single Ru adatom at an A step (with a square microfacet), with Co in every third site of its edge, of Ru(0001); GGA-PBEsol (remark: functionals disagree on its spin; the added element's arrangement is assumed); energy at the step's foot relative to the terrace -1.134 eV